Computed values

Formula  Space group  System  Theory  Remark  Substitutional energy [eV]
wurtzite BN  -  point defect O_N, 1-in-18 replacement  GGA-PBEsol  -  3.0
YAuGe  No. 36  point defect Hf_Y, 1-in-8 replacement  r²SCAN  -  2.1
SnSi4C5  P3m1  N substituting for C (site 1 of 5), 1 in 20  GGA-PBEsol  doubtful  -0.2
Ge3Si  No. 166  point defect B_Si, 1-in-8 replacement  GGA-PBE  -  1.0
c-Si  -  point defect In_Si, 1-in-32 replacement  GGA-PBE  doubtful  1.3
TaIrO4  Pmn21  Ti substituting for Ta, 1 in 4  GGA-PBE  doubtful: it includes the strain energy of another functional's geometry  -1.4
TaMoCo6  No. 123  point defect Ti_Ta, 1-in-4 replacement  r²SCAN  doubtful: it includes the strain energy of another functional's geometry  -0.3
YInAlN3  P3m1  O substituting for N (next to 3 Al and 3 Y), 1 in 12  GGA-PBE  -  -2.1
Ga2Al2N3P  No. 156  point defect Se_P, 1-in-4 replacement  PET-OMat-S (machine-learned potential)  -  0.1
CuPt-ordered GaAlAs2  -  point defect In_Ga, 1-in-7 replacement  GGA-PBEsol  doubtful: it includes the strain energy of another functional's geometry  0.3
HfTi2TaSi8  Pm  V substituting for Ti (site 2 of 2), 1 in 4  PET-MAD-S 1.6 (machine-learned potential)  -  0.9
Zn4SnSiO8  No. 82  point defect Ga_Zn, 1-in-8 replacement  MACE-MPA-0+D3(BJ) (machine-learned potential)  -  -0.5
bcc Nb  -  vanadium at a substitutional site, 1-in-32 replacement  PET-OMat-S (machine-learned potential)  -  0.3
Hf3Ti2N5  No. 12  point defect P_N (site 1 of 3), 1-in-15 replacement  GGA-PBE  doubtful  2.9
Ge3As4  No. 159  point defect S_As (site 2 of 4), 1-in-16 replacement  SevenNet-l3i5 (machine-learned potential)  -  -0.4
RhCo3Si4  No. 146  point defect Ir_Rh, biaxially strained by +1.6% in the (0001) plane ({111} in cubic notation), substituted fraction 1/4  PET-OMAD-S (machine-learned potential)  -  0.3
diamond cubic Sn  -  point defect Ge_Sn, 1-in-32 replacement  GGA-PBEsol  doubtful  0.2
HfZrTaSe6  -  Bi substituting for Se (next to 2 Ta and 1 Zr) in a sheet, 1 in 18  GGA-PBE  doubtful: it includes the strain energy of another functional's geometry  2.0
Cu  No. 225  point defect Pb_Cu, 1-in-27 replacement  PET-OMat-S (machine-learned potential)  -  1.4
PtSSe  No. 156  point defect Bi_Pt (next to 6 Se), 1-in-8 replacement  SevenNet-l3i5+D3(BJ) (machine-learned potential)  -  0.7
maldonite (Au2Bi)  -  point defect Ge_Bi, 1-in-8 replacement  r²SCAN  doubtful: it includes the strain energy of another functional's geometry  0.8
Ti2GaAs3  No. 187  point defect Ge_As (next to 3 Ga and 3 Ti), 1-in-12 replacement  MACE-MPA-0 (machine-learned potential)  -  0.4
ZrN  P63/mmc  B substituting for N, under +0.8% of biaxial strain in the (0001) plane, 1 in 18  LAK  doubtful: it includes the strain energy of another functional's geometry  3.1
CdGa2GeN4  I-4  In substituting for Cd, under +1.5% of biaxial strain in the (001) plane, 1 in 4  r²SCAN  doubtful: it includes the strain energy of another functional's geometry  0.4